First-principles data

| crystal | symmetry | case | method | result |
|---|---|---|---|---|
| C14H20N6NiS4 | P-1 | - | r2SCAN+rVV10 | distance to the convex hull 240 meV/atom; E_coh per atom 4.48 eV atom⁻¹; D_calc 1.53 g cm⁻³ |
| La2CuGaS5 | Cmc21 | - | HSE06 | calculated bandgap 1.90 eV |
| Cu2Ga | P-62m | - | r2SCAN | reflection dip wavelength λ_dip 570 nm; reflectance at the dip 53 % |
| Ba2GeO2Te2 | P21/m | - | HSE06 | calculated direct band gap 1.69 eV; calculated band gap in the presence of spin-orbit coupling 1.51 eV; calculated direct gap E_g,dir with spin-orbit coupling included 1.60 eV |
| Ba2PdGa7 | P-4m2 | - | r2SCAN | partial DOS of Ba 5d states at E_F per eV and Ba atom 0.55; partial DOS of Pd 4d states at E_F per eV and Pd atom 0.32; partial DOS of Ga 4s states at E_F per eV and Ga atom 0.050; partial DOS of Ga 4p states at E_F per eV and Ga atom 0.37 |
| Mn3Si | Pmmn | - | r2SCAN | magnetic moment at the Si site -0.08 μ_B |
| Hg2ReO5 | P-1 | - | r2SCAN+rVV10 shifted to the HSE06 gap | calculated onset energy in excess of the band gap E_g 0.45 eV; direct absorption edge (α = 10 μm⁻¹) 3.60 eV; α_dir(589 nm) 0.00 per μm; ideal solar cell efficiency for a 0.5 μm thick absorber with direct absorption only 6.0 % |
| BaSiAs2 | C2/c | - | r2SCAN+rVV10 | distance to the convex hull 0.0 meV/atom; E_coh per atom 4.12 eV atom⁻¹; D_calc 4.85 g cm⁻³ |
| Y2Se3 | P21/m | - | HSE06 | calculated direct band gap 2.31 eV; calculated band gap in the presence of spin-orbit coupling 2.23 eV |
| Hf4CuSnC2 | P-6m2 | - | r2SCAN | Sn 5p orbital occupancy per atom 2.8; occupied Sn 5p band centre relative to E_F -3.38 eV; C 2p orbital occupancy per atom 3.3; occupied C 2p band centre relative to E_F -3.68 eV |
| A-site-ordered perovskite YCu3Mn4O12 | Im-3 | - | r2SCAN+U | absorption cross section per unit volume of a small sphere in water from 400 to 700 nm 7.6 μm²/μm³; absorption cross section per unit volume of a small sphere in water from 700 to 1350 nm 3.4 μm²/μm³ |
| La4IrTe3 | P2/c | 193Ir Mössbauer effect | r2SCAN+rVV10 | isomeric shift of iridium referred to Ir metal 3.46 mm/s |
| Ca3LaNi8 | R3m | - | r2SCAN | calculated bandgap 0.00 eV |
| Ca3Rh2Ga4 | C2/m | - | r2SCAN | distance between the nearest rhodium and gallium atoms 2.44 Å; distance between the nearest calcium and rhodium atoms 3.08 Å; distance between the nearest calcium and gallium atoms 3.11 Å |
| C18H8CuF4N2O4 | P-1 | - | r2SCAN+rVV10 | Pugh's ductility index (B/G) 3.45; longitudinal wave velocity 3.50 km s⁻¹; S-wave velocity V_S 1.60 km s⁻¹; mean sound speed 1.81 km s⁻¹; Debye temperature 249 K; glass limit of κ_lat 0.80 W/(m·K) |
| V5Se2S2 | C2/m | - | r2SCAN | distance between the nearest vanadium and sulfur atoms 2.41 Å; distance between the nearest vanadium and selenium atoms 2.56 Å |